Calculated properties

At the transition-state theory on r2SCAN+rVV10 (no better than guessing on published processes) level, the initial uptake of MoCl5 after the inhibitor benzaldehyde (100 Pa; a layer with a one-molecule gap in each cell wherever it stays) on pristine Mo(110) compared to a-SiO2 with a surface OH density of 4.1 per nm² (gas-phase precursor at a pressure of 10 Pa) (remark: this method missed its lab check on sticking probabilities; first steps on ideal surfaces, not a film's selectivity; one patch of a glass that a learned potential made; the slab has a lower form; this approach missed its lab check on selectivity; uptake on Mo(110) may be too high; uptake on SiO2 may be too low) shows a log10[uptake rate on Mo(110) / uptake rate on SiO2] at 250 °C of 1.0, a log10[uptake rate on Mo(110) / uptake rate on SiO2] at 400 °C of 1.8 and a log10[uptake rate on Mo(110) / uptake rate on SiO2] at 550 °C of 2.2.